Calculated properties

- wet-chemical oxidation of silicon by an aqueous NH3/H2O2 mixture as modeled at the Si-Si bond of the SiH2(OH)-SiH3 cluster, 3 extra explicit H2O, preassociated etchant at 1 mol/L, multistep oxidation: DLPNO-CCSD(T)/CBS//B3LYP-D4 plus ωB97M-V/SMD solvation (remark: this method missed its lab check) ΔG‡(25 °C, largest rise from reactants or any earlier minimum) 50.6 kJ/mol, log10 of the Eyring rate constant per bond (s⁻¹) at 25 °C and 1 M preassociated etchant 3.9
- gaseous InCl(NMe3), name: chloro(trimethylamine)indium: G0W0@ωB97X-D3(BJ)//ωB97X-D3(BJ) (remark: not checked against measurements) binding energy of occupied level 8, counted from the highest, with levels of like energy grouped 14.7 eV, binding energy of occupied level 9, counted from the highest, with levels of like energy grouped 16.7 eV, binding energy of occupied level 10, counted from the highest, with levels of like energy grouped 17.0 eV, binding energy of occupied level 11, counted from the highest, with levels of like energy grouped 20.4 eV, binding energy of occupied level 12, counted from the highest, with levels of like energy grouped 22.7 eV, binding energy of occupied level 13, counted from the highest, with levels of like energy grouped 23.7 eV